First-principles data

| crystal | space group | case | functional | remark | calculated widest band gap in the vicinity of the Fermi level [eV] |
|---|---|---|---|---|---|
| orthorhombic K2VCl3F | Immm | S_Cl defect (next to 1 V), sublattice concentration 1/15 | r²SCAN | not the ground state; doubtful | 0.937 |